First-principles data

When interstitial H in amorphous In-Al-Zn oxide (In:Al:Zn = 3:1:2) (154-atom sample no. 5) is calculated with HSE06 + transition-state theory with r²SCAN prefactors (remark: a learned potential made the glass; the activation energy is too high, to judge by measurements on In-Ga-Zn oxides), the activation energy of the defect's diffusivity (charge +1, 100 to 400 °C) is 1.15 eV and the log10 of the diffusivity's Arrhenius prefactor in cm²/s (charge +1, 100 to 400 °C) is -2.0.